Calculated properties

Q: What does r²SCAN with semicore states give for an O atom (bonded to 2 In and 1 Zn at 1.98 to 2.12 Å) in amorphous In-Zn oxide (In:Zn = 2:1) (defect-free, quenched sample 8) (remark: such values missed their lab check; a learned potential made the glass)?
A: The quadrupole coupling C_Q of ¹⁷O is 4.46 MHz.

Task: estimate the LAK on r²SCAN geometries result for an O atom (bonded to 4 In; 3.35 Å from the defect) at an O vacancy (charge 0; the missing O was bonded to 3 In; nearest metals In at 1.8 Å, In at 1.9 Å, In at 2.2 Å, Zn at 3.4 Å and Zn at 3.5 Å) in In-Zn-O in the amorphous phase (In:Zn at. ratio 5:1) (remark: such values missed their lab check; a learned potential made the glass; it may ionize in a larger cell; includes a lasting rearrangement of the glass).
Answer: quadrupole coupling C_Q of ¹⁷O 2.88 MHz